Computed values

Compound  Case  Theory  Remark  Calculated gap of the thin slab with its surface states (before the step) [eV]  Highest occupied level of the slab (before the step, relative to vacuum) [eV]  Lowest unoccupied level of the slab (before the step, relative to vacuum) [eV]  Calculated gap of the thin slab with its surface states (at the transition state) [eV]  Calculated gap of the thin slab with its surface states (after the step, with any gaseous product gone) [eV]  Highest occupied level of the slab (after the step, with any gaseous product gone, relative to vacuum) [eV]
dried amorphous SiO2, with strained, exposed Si and 1.4 free OH per nm²  reaction O-H* + InMe3 → O-InMe2* + CH4 (first ligand exchange), 1.45 nm² cell  HSE06-D3(BJ)//r2SCAN+rVV10  one patch of a glass that a learned potential made  6.89  -8.95  -2.05  5.04  5.40  -7.36